Computed values

MgIr2Al (Fm-3m) was studied in LDA, where its average DOS within approximately ±0.2 eV of the Fermi level equals 0.282 states/eV per atom and its ⟨v<sub>F</sub>⟩ equals 9.346 10⁵ m/s. Within WC, Fe3 Pt5 (No. 6) is found to have an average DOS within approximately ±0.2 eV of the Fermi level of 0.915 states/eV per atom, a spin polarization P close to the Fermi level of -26.35 % and a largest atomic spin magnetic moment of 2.951 μB.